DFT results

| Crystal | Symmetry | Case | Functional | Remark | Result | lab value |
|---|---|---|---|---|---|---|
| CsPdBr3 | C2/m | +4.5% biaxial strain in the (100) plane | r²SCAN+D3(BJ)-ATM | - | strain energy 5.894 meV/atom; mean biaxial stress (tension positive) 0.501 GPa | - |
| NaCdPO4 | I-4 | +3% biaxial strain in the (100) plane, other dimensions held | r²SCAN+D3(BJ) | - | theoretical VBM–CBM gap 3.5 eV | - |
| WZnAl2 | I-4m2 | at 15 GPa | HISS | without LO-TO splitting | highest-frequency Γ mode without LO–TO splitting 417 cm⁻¹ | - |
| intermetallic LaYPdGa | No. 38 | - | HSE06 | - | mean atomic volume 25 A^3/atom | - |
| Sc2InGaN4 | P3m1 | +1.6% uniaxial strain along [0001], other dimensions held | r2SCAN | - | average nearest-neighbour interatomic distance 2.065 angstrom; shortest In–neighbor distance in the first coordination shell 2.141 angstrom; longest center-to-vertex distance in the In coordination polyhedron 2.220 angstrom | - |
| Si3Se4 | No. 55 | under uniaxial strain of +1.6% in the [010] direction, other dimensions fixed | PBEsol | - | theoretical VBM–CBM gap 0.0 eV | - |
| barium magnesium phosphide BaMg2P2 | No. 139 | - | HSE06 | - | theoretical minimum direct band gap 1.975 eV | - |
| hafnium zinc silicide HfZn2Si | No. 123 | - | r2SCAN | - | electrical resistivity at 300 K 12 μΩ·cm | - |
| Na5LiO6 | R32 | - | AM05 | - | average ε∞ 2.605; zero-frequency electronic refractive index (directional average) 1.614; birefringence (ne − no) 0.170 | - |
| intermetallic SrMg3Cu2 | No. 191 | - | PET-OMat-S (machine-learned potential) | - | mean atomic volume 22 A^3/atom | - |
| SrAg2P2 | I4/mmm | on the lattice of SrPd2P2 | HSE06 | - | electronic density of states near the Fermi level (within about 0.2 eV) 0.085 states/eV per atom | - |
| intermetallic Pd2PtSn | No. 123 | -1.5% equibiaxial strain in (001) | r2SCAN | - | softest optical mode frequency at q = 0 (negative if unstable) 90.13 cm⁻¹ | - |
| 1T-HfSe2 | No. 164 | ε_[0001] = +2%, uniaxial | r²SCAN+D3(BJ) | - | average lateral strain -0.087 % | - |
| ordered AgAuSe0.25S0.75 | No. 8 | - | r2SCAN | doubtful: the cell and its end members may not have kept one structure | E_mix (ref. AgAuS and AgAuSe, both P21/m) 3.494 meV/atom | - |
| CdIn4Sb4S | R3m | - | LDA | - | theoretical VBM–CBM gap 0.0 eV | - |
| TeO2 | No. 46 | - | ωB97X | - | theoretical VBM–CBM gap 8.3 eV | TeO2 (α, P41212): optical gap 3.75 eV |